Calculated properties

Task: estimate the r2SCAN+U result for H3 Ni1 O7 S1 Y1 in Pnma.
Answer: electrons per atom (filled shells, Y 4d) 1.1, band centre from the valence band top (filled shells, Y 4d) -3.95 eV, electrons per atom (filled shells, Ni 3d) 8.2, band centre from the valence band top (filled shells, Ni 3d) -2.22 eV, electrons per atom (filled shells, H 1s) 0.3 and band centre from the valence band top (filled shells, H 1s) -6.11 eV

Q: What does r2SCAN give for Mn2 S8 Zr3 in C2/m?
A: The electron density of states mass is 1.5 m_e, the effective density of conduction states at 300 K is 4.7e+19 per cm³, the distance to the next conduction band of its spin is 0.14 eV, the hole mass is 2.0 m_e, the hole density of states mass is 3.2 m_e and the effective density of valence states at 300 K is 1.4e+20 per cm³.

Q: What does r2SCAN+rVV10 give for As1 Ca1 K1 in P4/nmm?
A: The nearest neighbours (Ca–As) is 2.94 Å and the nearest neighbours (K–As) is 3.29 Å.

Task: estimate the r2SCAN + SOC result for C9H15NO4 in P-1.
Answer: valence spin splitting 0.00 meV, valence spin splitting coefficient α 0.00 eV Å, conduction spin splitting 0.00 meV and conduction spin splitting coefficient α 0.00 eV Å

Q: What does r2SCAN give for B27 HfB (remark: metallic, and in good metals electrons carry most of the heat)?
A: The bulk over shear modulus is 1.17, the longitudinal sound speed is 5.98 km/s, the transverse sound speed is 3.78 km/s, the mean sound speed is 4.16 km/s, the Debye temperature is 528 K and the minimum lattice thermal conductivity is 1.4 W/(m K).

Q: What does HSE06 give for Pb1 Sb2 Te4 in R-3m?
A: The computed band gap is 0.61 eV.

Q: What does r2SCAN + SOC give for Cr1 O4 V1 in C2/m?
A: The orbital moments (spins along b, Cr) is -0.028 μB, the orbital moments (spins along b, V) is -0.005 μB, the orbital moments (spins along [1 0 0.44], Cr) is -0.027 μB and the orbital moments (spins along [1 0 0.44], V) is -0.005 μB.

Task: estimate the r2SCAN result for Ni8 Rh2 Sn1 in C2/m.
Answer: sizes of spin moments (with spin-orbit coupling, Rh) 0.71 μB and net spin moment (with spin-orbit coupling) 6.00 μB per formula unit

Task: estimate the r2SCAN+U result for RbNiPuBr6 in P-31c.
Answer: sizes of spin moments (with spin-orbit coupling, Ni) 1.65 μB and sizes of spin moments (with spin-orbit coupling, Pu) 4.64 μB

Q: What does HSE06 give for SrCa2Se3 in Immm?
A: The computed least direct gap is 3.63 eV, the computed band gap with spin-orbit coupling is 2.85 eV and the computed least direct gap with spin-orbit coupling is 3.55 eV.

Task: estimate the r2SCAN result for Al1 Ca1 Pd3 in Cm.
Answer: states at the Fermi level 0.27 per eV per atom

Task: estimate the r2SCAN+rVV10 result for C24H30F8N2O6 in P-1.
Answer: mean Bader basin volume (C) 8.0 Å³, mean Bader basin volume (H) 6.1 Å³, mean Bader basin volume (O) 13.0 Å³, mean Bader basin volume (N) 16.3 Å³ and mean Bader basin volume (F) 15.4 Å³

Q: What does r2SCAN give for LiCrHfS4 in Imma?
A: The nearest neighbours (Li–S) is 2.38 Å, the nearest neighbours (Cr–S) is 2.44 Å and the nearest neighbours (Hf–S) is 2.54 Å.

Task: estimate the HSE06 result for Ca1 Gd1 N1 O1 in P4/mmm.
Answer: computed band gap 0.81 eV

Task: estimate the r2SCAN+rVV10 result for Cl3 H2 Sc1 in P6₃/mmc.
Answer: mean Bader basin volume (Sc) 9.6 Å³, mean Bader basin volume (H) 10.6 Å³ and mean Bader basin volume (Cl) 33.4 Å³

Task: estimate the r2SCAN result for ZrTiCu2 in P4/mmm.
Answer: mean Bader basin volume (Zr) 16.1 Å³, mean Bader basin volume (Ti) 10.9 Å³ and mean Bader basin volume (Cu) 18.1 Å³

Q: What does HSE06 give for C13H9BrOS in P21?
A: The computed least direct gap is 3.25 eV and the computed band gap with spin-orbit coupling is 2.93 eV.

Task: estimate the r2SCAN result for Au1 Co2 V2 in P4/mbm.
Answer: plasma frequency 2.81 eV, rms Fermi velocity 2.21 ×10⁵ m/s, resistivity times mean free path 14.9 ×10⁻¹⁶ Ω m², lowest plasma frequency 2.30 eV, highest plasma frequency 3.62 eV and resistivity times mean free path along best axis 9.51 ×10⁻¹⁶ Ω m²

Q: What does r2SCAN give for Mn1 Nb2 Rh5 in Pbam?
A: The nearest neighbours (Mn–Rh) is 2.63 Å and the nearest neighbours (Nb–Rh) is 2.66 Å.

Q: What does r2SCAN give for Ac1 Cs2 O6 Pu1 in Fm-3m?
A: The sizes of spin moments (with spin-orbit coupling, Pu) is 1.11 μB.

Task: estimate the r2SCAN+rVV10 result for Se2 Y3 in P-3m1.
Answer: volume 26.2 Å³/atom

Q: What does r2SCAN give for Al3 Au1 Ti2 in P6₃/mmc?
A: The formation energy is -0.51 eV/atom.

Task: estimate the GW (G0W0 from r2SCAN) result for α-GeTe.
Answer: computed least direct gap 0.97 eV, quasiparticle weight at valence top 0.77, quasiparticle weight at conduction bottom 0.77, computed band gap with spin-orbit coupling 0.63 eV and computed least direct gap with spin-orbit coupling 0.91 eV
Experimentally, GeTe (R3m) has an optical gap of 0.5 eV.

Task: estimate the r2SCAN result for Co1 Cs1 H6 K2 in R-3.
Answer: mean Bader basin volume (Cs) 35.7 Å³, mean Bader basin volume (K) 21.3 Å³, mean Bader basin volume (Co) 12.8 Å³ and mean Bader basin volume (H) 10.5 Å³